First-principles data

With r2SCAN+rVV10, we obtain for a Hf atom (in C6H18HfN3; bonded to 3 N, and to 3 Pt of the surface) of the adsorbed product of the step Hf(NMe2)4 → Hf(NMe2)3* + NMe2* on bare Pt(111) (coverage 0.94 per nm²) (remark: the program warned about the relaxation's electronic state; the product may have lower forms) a min. Hf-N bond distance of 2.03 Å, a largest bonded Hf–N distance of 2.19 Å, a smallest r(Hf–Pt) to a substrate atom of 2.68 Å, a longest Hf–Pt bond length to the surface of 3.43 Å and a Δz above the uppermost heavy atom of the adsorbate-free surface of 2.4 Å. Calculations on a Hf atom (in a molecule with no bond to the surface; bonded to 4 N) of intact adsorbed Hf(NMe2)4 on β-Si3N4(0001) slab terminated by 6.0 NH2 and 6.0 NH per square nanometer of surface (surface coverage 0.67 nm⁻²) with r2SCAN+rVV10 yield a min. Hf-N bond distance of 2.03 Å, a largest bonded Hf–N distance of 2.05 Å and a Δz above the uppermost heavy atom of the adsorbate-free surface of 3.6 Å.